Simulation summary

compound & symmetry & system & method & surface energy σ [J/m^2] \\
\hline
monoclinic Ba$_{2}$BiSbO$_{6}$ & #12 & (010)-oriented surface, film 6.0 angstroms in thickness & SevenNet-0+D3(BJ) (machine-learned potential) & 0.9 \\